First-principles data

At the DFT-PBEsol level, the Mn_Mo defect (next to 1 Mo, 4 Si, 6 Ta and 4 Zr) in Zr3Ta3Mo2Si4 (Amm2) (sublattice concentration 1/4) shows a mean density of states in a window of roughly ±0.4 eV centred on EF of 0.636 states/eV per atom, a DOS spin polarization near EF of -2.34 %, a net spin magnetic moment per cell of 2.636 μB and a largest local magnetic moment (spin contribution) of 2.681 μB.
At the DFT-r2SCAN level, a neutral Ir vacancy in IrPt3Si4 (Pm) (32-atom cell) shows a mean density of states in a window of roughly ±0.4 eV centred on EF of 0.193 states/eV per atom.
According to DFT-PBEsol, the In_Sn defect in SnZnSeTe (R3m) (sublattice concentration 1/7) has a mean density of states in a window of roughly ±0.4 eV centred on EF of 0.252 states/eV per atom.
According to DFT-PBE, vanadium substituting for tantalum (next to 6 N) in Ta3CN2 (P-6m2) (sublattice concentration 1/12) has a mean density of states in a window of roughly ±0.4 eV centred on EF of 0.414 states/eV per atom.
According to DFT-PBE, L12 Fe3Ni has a mean density of states in a window of roughly ±0.4 eV centred on EF of 1.199 states/eV per atom, a DOS spin polarization near EF of -44.41 %, a largest local magnetic moment (spin contribution) of 2.553 μB, an isotropically averaged Drude plasma energy of 5.953 eV and a bulk resistivity × MFP, directional mean of 6.287 10⁻¹⁶ Ω m².
At the DFT-r2SCAN level, the Sb_Ge defect in ordered WGe0.5Si1.5 (P2/m) (sublattice concentration 1/4) shows a mean density of states in a window of roughly ±0.4 eV centred on EF of 0.167 states/eV per atom.
According to DFT-PBEsol, NbWTi2O8 (Cm) has a mean density of states in a window of roughly ±0.4 eV centred on EF of 0.170 states/eV per atom.
At the DFT-PBE level, Ti4CN3 (P4/mmm) shows a mean density of states in a window of roughly ±0.4 eV centred on EF of 0.362 states/eV per atom.
At the TPSS level, the Sn_Al defect (next to 8 Al and 4 Nb) in TiNbAl6 (P4/mmm) (sublattice concentration 1/24) shows a mean density of states in a window of roughly ±0.4 eV centred on EF of 0.298 states/eV per atom.
According to SCAN, HfTi4S5Se5 (P3m1) (remark: doubtful) has a mean density of states in a window of roughly ±0.4 eV centred on EF of 0.176 states/eV per atom.
At the DFT-PBEsol level, ordered Ta0.5Nb0.5C (P3m1) shows a mean density of states in a window of roughly ±0.4 eV centred on EF of 0.419 states/eV per atom.
According to MS2, the Cl_S defect in Hf2S (P63/mmc) (sublattice concentration 1/8) (remark: doubtful) has a mean density of states in a window of roughly ±0.4 eV centred on EF of 0.479 states/eV per atom.